Computed values

We ran PBEsol+DMFT on C5 Si4 Ti1 (I4̄) (ε_biax = +1.2% in the (001) plane) and found that its maximum dynamically screened moment of a d shell in the paramagnetic state is 0.031 Bohr magnetons and its largest equal-time local magnetic moment of any d shell is 1.406 Bohr magnetons. When CaZrTiPt2 (I-4m2) is calculated with PBEsol+DMFT, the maximum dynamically screened moment of a d shell in the paramagnetic state is 0.150 Bohr magnetons, the largest equal-time local magnetic moment of any d shell is 1.640 Bohr magnetons and the quasiparticle mass renormalisation is 1.086. When Ge1 N1 Ti2 (P6₃/mmc) is calculated with PBEsol+DMFT, the maximum dynamically screened moment of a d shell in the paramagnetic state is 0.095 Bohr magnetons, the largest equal-time local magnetic moment of any d shell is 1.560 Bohr magnetons and the quasiparticle mass renormalisation is 1.171. We ran PBEsol+DMFT on TaRh2Al (P4/mmm) and found that its maximum dynamically screened moment of a d shell in the paramagnetic state is 0.009 Bohr magnetons, its largest equal-time local magnetic moment of any d shell is 1.186 Bohr magnetons and its quasiparticle mass renormalisation is 1.039. We ran PBEsol+DMFT on In1 Pd2 Zn1 (P4/mmm) and found that its maximum dynamically screened moment of a d shell in the paramagnetic state is 0.013 Bohr magnetons, its largest equal-time local magnetic moment of any d shell is 0.618 Bohr magnetons and its quasiparticle mass renormalisation is 1.013. When Mo₂C (molybdenum hemicarbide) (P3̄m1) is calculated with PBEsol+DMFT, the maximum dynamically screened moment of a d shell in the paramagnetic state is 0.078 Bohr magnetons, the largest equal-time local magnetic moment of any d shell is 1.748 Bohr magnetons and the quasiparticle mass renormalisation is 1.103. When As2 Mn3 O2 Sr2 (I4̄m2) (constrained to the Ba₂Mn₃As₂O₂ lattice) is calculated with PBEsol+DMFT, the maximum dynamically screened moment of a d shell in the paramagnetic state is 4.676 Bohr magnetons and the largest equal-time local magnetic moment of any d shell is 4.707 Bohr magnetons. When SrTiPt2Ga (I-4m2) (-1.5% biaxial strain in the (001) plane) is calculated with PBEsol+DMFT, the maximum dynamically screened moment of a d shell in the paramagnetic state is 0.296 Bohr magnetons, the largest equal-time local magnetic moment of any d shell is 1.623 Bohr magnetons and the quasiparticle mass renormalisation is 1.148. When Ag1 Ga1 V1 (P4/nmm) is calculated with PBEsol+DMFT, the maximum dynamically screened moment of a d shell in the paramagnetic state is 0.237 Bohr magnetons, the largest equal-time local magnetic moment of any d shell is 1.888 Bohr magnetons and the quasiparticle mass renormalisation is 1.253. We ran PBEsol+DMFT on Ti4Zr4BiSb3 (Amm2) and found that its maximum dynamically screened moment of a d shell in the paramagnetic state is 0.393 Bohr magnetons, its largest equal-time local magnetic moment of any d shell is 1.738 Bohr magnetons and its quasiparticle mass renormalisation is 1.238. When Al1 Rh2 Si2 (P3̄m1) is calculated with PBEsol+DMFT, the maximum dynamically screened moment of a d shell in the paramagnetic state is 0.037 Bohr magnetons, the largest equal-time local magnetic moment of any d shell is 1.115 Bohr magnetons and the quasiparticle mass renormalisation is 1.032. We ran PBEsol+DMFT on RhAl (P4/mmm) and found that its maximum dynamically screened moment of a d shell in the paramagnetic state is 0.000 Bohr magnetons, its largest equal-time local magnetic moment of any d shell is 1.120 Bohr magnetons and its quasiparticle mass renormalisation is 1.070. When Al1 Co4 Nb1 (F4̄3m) is calculated with PBEsol+DMFT, the maximum dynamically screened moment of a d shell in the paramagnetic state is 0.239 Bohr magnetons, the largest equal-time local magnetic moment of any d shell is 1.742 Bohr magnetons and the quasiparticle mass renormalisation is 1.453. When Co2 La1 Si2 Zr1 (P3̄m1) is calculated with PBEsol+DMFT, the maximum dynamically screened moment of a d shell in the paramagnetic state is 0.256 Bohr magnetons, the largest equal-time local magnetic moment of any d shell is 1.444 Bohr magnetons and the quasiparticle mass renormalisation is 1.330. When Ag1 Pd1 (Fd3̄m) is calculated with PBEsol+DMFT, the maximum dynamically screened moment of a d shell in the paramagnetic state is 0.034 Bohr magnetons, the largest equal-time local magnetic moment of any d shell is 0.614 Bohr magnetons and the quasiparticle mass renormalisation is 1.055. When C3 Si1 Ti4 (Pmm2) is calculated with PBEsol+DMFT, the maximum dynamically screened moment of a d shell in the paramagnetic state is 0.103 Bohr magnetons, the largest equal-time local magnetic moment of any d shell is 1.541 Bohr magnetons and the quasiparticle mass renormalisation is 1.116. We ran PBEsol+DMFT on Al1 Ni1 P1 (P6̄m2) and found that its maximum dynamically screened moment of a d shell in the paramagnetic state is 0.017 Bohr magnetons, its largest equal-time local magnetic moment of any d shell is 0.966 Bohr magnetons and its quasiparticle mass renormalisation is 1.091. When N5 Ti1 W4 (P6̄m2) is calculated with PBEsol+DMFT, the maximum dynamically screened moment of a d shell in the paramagnetic state is 0.053 Bohr magnetons, the largest equal-time local magnetic moment of any d shell is 1.448 Bohr magnetons and the quasiparticle mass renormalisation is 1.023. We ran PBEsol+DMFT on V4AlC2P (P-6m2) and found that its maximum dynamically screened moment of a d shell in the paramagnetic state is 0.122 Bohr magnetons, its largest equal-time local magnetic moment of any d shell is 1.780 Bohr magnetons and its quasiparticle mass renormalisation is 1.197. We ran PBEsol+DMFT on CuCrSe₂ (copper chromium diselenide) (R3m) (under 5 GPa) and found that its maximum dynamically screened moment of a d shell in the paramagnetic state is 3.200 Bohr magnetons and its largest equal-time local magnetic moment of any d shell is 3.432 Bohr magnetons. When In2 Rh2 Sn1 (P3̄m1) (ε_biax = -1.5% in the (0001) plane) is calculated with PBEsol+DMFT, the maximum dynamically screened moment of a d shell in the paramagnetic state is 0.041 Bohr magnetons, the largest equal-time local magnetic moment of any d shell is 1.127 Bohr magnetons and the quasiparticle mass renormalisation is 1.073. We ran PBEsol+DMFT on Ag1 Co4 Nb1 (F4̄3m) and found that its maximum dynamically screened moment of a d shell in the paramagnetic state is 0.433 Bohr magnetons, its largest equal-time local magnetic moment of any d shell is 1.758 Bohr magnetons and its quasiparticle mass renormalisation is 1.735. When Ga3 Ge2 Ni1 Sc3 (P6̄2m) is calculated with PBEsol+DMFT, the maximum dynamically screened moment of a d shell in the paramagnetic state is 0.080 Bohr magnetons, the largest equal-time local magnetic moment of any d shell is 1.001 Bohr magnetons and the quasiparticle mass renormalisation is 1.062. When Cr2RuIr5 (I4/mmm) is calculated with PBEsol+DMFT, the maximum dynamically screened moment of a d shell in the paramagnetic state is 0.999 Bohr magnetons, the largest equal-time local magnetic moment of any d shell is 2.270 Bohr magnetons and the quasiparticle mass renormalisation is 1.689.